DFT results

## Si: silicon with 2 O and 1 S added, and 1 Si removed, in charge state +2, structure 892112
PBEsol results
ΔE vs. initial structure: -0.74 eV